First-principles data

Calculations on a copper substitutional on titanium (Cu_Ti) in TiSi (titanium monosilicide) (space group Pnma, #62) with DFT-r2SCAN (remark: not checked against measurements) yield a dissolution energy of Cu with elemental bulk Cu and Ti as reference states of 3.11 eV.
With PBE0-D3(BJ) on r2SCAN+rVV10 geometries, we obtain for one He atom in amorphous-phase Na2Si2O5 (at one cell's lowest site, centred 2.71 Å from the nearest atom of the undisturbed glass, closest contact He to Na 2.72 Å) (remark: not checked against measurements; a learned potential made the glass) a solution energy E_sol (gas-phase reference, negative = bound) of -0.04 eV.
Calculations on one triplet O2 molecule in silicon-rich hydrogenated amorphous silicon nitride (SiN:H) with 13% H (modelled as Si52N56H16) (at one cell's lowest site, centred 2.57 Å from the nearest atom of the undisturbed glass, closest contact O to H 2.53 Å) with r2SCAN+rVV10 (remark: not checked against measurements; the glass is a bond-switching model; the search can miss sites where the gas takes an electron or reacts) yield a solution energy E_sol (gas-phase reference, negative = bound) of -0.29 eV and a zero-point energy correction to the solution energy of 0.03 eV.
With RPBE on r2SCAN geometries, we obtain for an interstitial germanium atom (Ge_i) in W2C (tungsten semicarbide) (space group P-31m, #162) (remark: not checked against measurements) a dissolution energy of Ge, referenced to bulk Ge of 5.23 eV.
With r2SCAN+rVV10 on rescaled r2SCAN geometries, we obtain for H bound to the N vacancy in TiTaN2 (space group I41/amd, #141) (H next to 3 Ti and 3 Ta, including the vacancy's formation, H taken from H2 gas, removed N referred to the pure element) (remark: not checked against measurements; the real crystal is probably full of vacancies, unlike this ideal one) a solution energy without ZPE correction of 1.53 eV and a solution energy E_sol with r²SCAN ZPE of 1.58 eV.
Calculations on amorphous Ru50Ti50 with one added Pt atom (relaxed from the largest voids, mean over sites) with DFT-r2SCAN (remark: not checked against measurements; a learned potential made the glass; the glass settled further at some sites) yield a heat of solution relative to bulk Pt of -1.00 eV.
With PBEsol on r2SCAN geometries, we obtain for an osmium substitutional on silicon (Os_Si) in TaSi2 (tantalum disilicide) (space group P6222, #180) (rich limits set by the pure elements or spontaneous vacancies, ignoring other compounds) (remark: not checked against measurements) a solution energy of Os under Ta-rich conditions, relative to bulk Os of 1.25 eV and a solution energy of Os under Si-rich conditions, relative to bulk Os of 2.12 eV.
Calculations on amorphous Y2O3 with one added Co atom (charge 0, mean over cells' lowest sites) with DD-PBE0 on r2SCAN geometries (remark: not checked against measurements; a learned potential made the glass; the glass settled further in some cells) yield a solution energy referenced to the isolated Co atom of -1.86 eV.